Calculated properties

* orthorhombic nickelic oxide (No. 63): r²SCAN volume 8.7 Å3/atom
* rhombohedral In<sub>3</sub>Al<sub>2</sub>N<sub>2</sub>Sb<sub>3</sub> (No. 160): PBEsol volume 24.0 Å3/atom